DFT results

Q: What does GGA-PBE give for Sn replacing Al (next to 6 Al and 8 Ru) in Al3Ru2 (space group No. 139) (1/15 substitution)?
A: The lattice parameter a is 3.119 Å, the cell length c is 14.47 Å, the average distance from the dopant site to its 14 nearest neighbors is 2.866 Å and the change in average atomic volume is 1.928 %.

Task: estimate the PET-OMat-S (machine-learned potential) result for a (101)-oriented NiCoSi4 surface (space group No. 123) (9.2 Å thin film).
Answer: γ_surf 1.31 J m⁻²

Q: What does DFT-LDA give for Sn replacing P (site 2 of 3) in Nb4AsP3 (space group No. 8) (doped at 1 in 9, biaxially strained by +1% in the (001) plane (tetragonal {101}))?
A: The lattice parameter a is 11.90 Å, the cell length b is 3.350 Å, the cell length c is 6.766 Å, the average distance from the dopant site to its 6 nearest neighbors is 2.665 Å and the change in average atomic volume is 1.842 %.

Q: What does r²SCAN give for Al5N2P2As (space group No. 160)?
A: The mean density of states in a window of roughly ±0.4 eV centred on EF is 0.052 states/eV per atom.

Task: estimate the HSE06@PBE result for the (11-20) surface of LuF3 (space group P-3m1) (7.7 Å film).
Answer: conduction band minimum below the vacuum level 1.55 eV

Q: What does PBE0 give for Bi replacing Si in ScYSi2O7 (space group No. 5) (1/6 substitution)?
A: The calculated largest eigenvalue gap in the neighborhood of the Fermi level is 3.012 eV, the calculated HOMO-LUMO gap is 2.612 eV, the total magnetization of the cell is 1 Bohr magnetons and the largest single-site spin moment (m_max) is 0.366 Bohr magnetons.

Task: estimate the DFT-LDA result for the (110) surface of Fe3Si (space group Fm-3m) (4.0 Å film).
Answer: magnetization M 1.82 μB per atom

Task: estimate the r²SCAN result for zincblende GaAs (space group No. 216).
Answer: calculated largest eigenvalue gap in the neighborhood of the Fermi level 0.929 eV and calculated HOMO-LUMO gap 0.929 eV
Measurements on it find a band gap of 1.42 eV (300 K, bulk).

Task: estimate the SevenNet-0 (machine-learned potential) result for As substituting for Si (site 3 of 3) in orthorhombic BaSi2 (space group Pnma) (1 in 16).
Answer: ΔE_sub -0.74 eV

Q: What does GGA-PBE give for a (010)-oriented VTaO4 surface (space group No. 65) (6.7 Å thin film)?
A: The mean density of states in a window of roughly ±0.2 eV centred on EF is 0.503 states/eV per atom, the spin polarization near the Fermi level is 100 % and the largest single-site spin moment (m_max) is 1.787 Bohr magnetons.

Q: What does GGA-PBE give for the neutral Hf vacancy in PtHfSSe3 (space group No. 6) (simulation box of 24 atoms)?
A: The total magnetization of the cell is 0.000 Bohr magnetons and the largest single-site spin moment (m_max) is 0.000 Bohr magnetons.

Q: What does WC give for a (010)-oriented Al5Cu2 surface (space group No. 2) (5.7 Å thin film) (remark: doubtful: it includes the strain energy of another functional's geometry)?
A: The γ_surf is 1.05 J m⁻².